Calculated properties

| Compound | Space group | Method | Remark | Formation energy from the elements [eV per atom] |
|---|---|---|---|---|
| IrCoNiSi₆ | I4mm | revPBE | doubtful: it includes the strain energy of another functional's geometry | -0.39 |
| Pd₆SiGe₂ | P-6 | DFT-r2SCAN | doubtful: it includes the strain energy of another functional's geometry | -0.57 |
| TiNbCN | R3m | DFT-PBE | - | -1.11 |
| Ta3TiSi4 | Fmmm | PW91 | - | -0.30 |